Simulation summary

| formula | space group | method | energy width ΔE of the hyperbolic window [eV] | average interband dielectric loss factor ε″ over the 800–2500 nm band |
|---|---|---|---|---|
| intermetallic Ba₄PdZn₃ | Pmm2 | r2SCAN | 0.00 | 32 |
| intermetallic SrMg₃Ga₂ | Immm | r2SCAN | 0.00 | 24 |
| intermetallic Ca₃Pd₂Ag₇ | R-3m | r2SCAN | 0.00 | 30 |
| intermetallic La₅Pd₅Zn₂ | C2/m | r2SCAN | 0.00 | 40 |
| intermetallic Sr₃Ag₂Sn | Cmmm | r2SCAN | 0.00 | 26 |
| YCo2Si2 | I4/mmm | r2SCAN | 0.00 | 31 |
| Cu6AgGa6 | Immm | r2SCAN | 0.00 | 75 |
| intermetallic ScCu₄Zn₈ | I4/mmm | r2SCAN | 0.00 | 56 |
| intermetallic CaIr₂Zn₉ | I4₁/amd | r2SCAN | 0.00 | 51 |
| yttrium gold telluride YAuTe₂ | Amm2 | r²SCAN+rVV10 | 1.03 | 5.1 |
| tantalum niobium carbide Ta₃NbC | C2/m | r2SCAN | 0.00 | 34 |
| intermetallic Y₂Rh₃PdGa₄ | P-4m2 | r2SCAN | 0.00 | 43 |
| intermetallic YPd₂Zn₂ | P2₁/m | r2SCAN | 0.00 | 36 |
| Pt3ZnB | C2/m | r2SCAN | 0.00 | 27 |
| intermetallic Li₃Au₃Zn₂ | Immm | r2SCAN | 0.00 | 46 |
| intermetallic Au₂ZnGa | P4/mmm | r2SCAN | 0.00 | 54 |
| intermetallic ScAuZn | P-62m | r2SCAN | 0.00 | 33 |
| intermetallic BaSrPdCu | R3m | r²SCAN+rVV10 | 0.00 | 21 |
| hafnium indium antimonide Hf₆InSb₂ | P-62m | r2SCAN | 0.00 | 31 |
| intermetallic La₂Cu₇Al | P-4m2 | r2SCAN | 0.00 | 48 |
| intermetallic CaGa₄Al | P6/mmm | r2SCAN | 0.00 | 44 |
| intermetallic LaCu₂In₂ | I4/mmm | r2SCAN | 0.00 | 28 |
| Mg8Au2Al | Imm2 | r2SCAN | 0.00 | 35 |
| lanthanum platinum aluminum silicide La₂Pt₄AlSi₃ | P-4m2 | r2SCAN | 0.00 | 33 |
| holmium tin germanide HoSnGe | Cmcm | r2SCAN | 0.00 | 30 |
| Ca8IrPd2 | C2/m | r2SCAN | 0.00 | 30 |
| Ba4MgAg3 | Pmm2 | r2SCAN | 0.00 | 32 |
| Y2PdZn3Ga4 | P-4m2 | r2SCAN | 0.00 | 33 |
| intermetallic Sc₅PtCu₄ | P4/mmm | r2SCAN | 0.00 | 19 |
| intermetallic CaCu₄Ag₈ | I4/mmm | r2SCAN | 0.00 | 32 |
| barium scandium titanium oxide Ba₃ScTi₂O₉ | P-3m1 | r2SCAN | 0.00 | 0.87 |
| intermetallic BaLa₃ | P4/mmm | r2SCAN | 0.00 | 46 |